[one-shot HSE06 on r²SCAN+rVV10 orbitals and geometries] unsupported (010) nanosheet comprising 6 cationic layers of orthorhombic Pca21-Hf0.5Zr0.5O2, polar axis c, Hf and Zr in alternate planes, 2×1 cell, bare, doped with 2 N for O and 1 O vacancy per 53 Å² cell, dopants in the middle layers (remark: not checked against measurements; the doped film is only metastable; includes a rearrangement of a face): solution energy with NH3 consumed and H2O released = 2.542 eV per N
[r²SCAN on r²SCAN+rVV10 geometries] free-standing rutile (P42/mnm) TiO2(110) slab with 6 cation layers, 2×1 cell, bare, doped with 1 N for O and 1 F for O per 38 Å² cell, dopants in the outermost cation layer (remark: not checked against measurements): solution energy of N taking up HF and NH3 and giving off H2O = 1.151 eV per N, ΔE_vac(doped) − ΔE_vac(undoped) with ΔE_vac taken as dopant-side face minus far face = -0.29 eV
[r²SCAN on r²SCAN+rVV10 geometries] freestanding ZnO thin film with (10-10) orientation and 6 cation layers derived from the wurtzite structure (P63mc), 2×1 cell, bare, doped with 2 N for O and 1 O vacancy per 34 Å² cell, dopants in the second cation layer (remark: not checked against measurements): solution energy with NH3 consumed and H2O released = 2.720 eV per N, ΔE_vac(doped) − ΔE_vac(undoped) with ΔE_vac taken as dopant-side face minus far face = -0.42 eV